DFT results

| Compound | System | Functional | Remark | Change in potential energy ΔU at t = 316.2 fs [eV] | Change in potential energy ΔU at t = 522.7 fs [eV] |
|---|---|---|---|---|---|
| fluorinated m-HfO2(-111) slab with F coverage of 18.3 nm⁻² | one impact of a neutral 50 eV Kr atom, target at 0 K, bombarded at normal incidence, line of incidence 1.14 Å from F (1.0 Å above the surface) and 1.30 Å from Hf (0.5 Å deep), depth zero at the highest host atom, negative on the vacuum side | r2SCAN molecular dynamics | one trajectory, not a mean | 17.40 | 13.17 |